When ordered In0.375Ga0.25Al0.375P (space group No. 8) is calculated with DFT-r2SCAN, the distance from aluminum to the closest atom in its first coordination shell is 2.351 Å and the longest Al–X distance (X = first-shell neighbor) is 2.421 Å.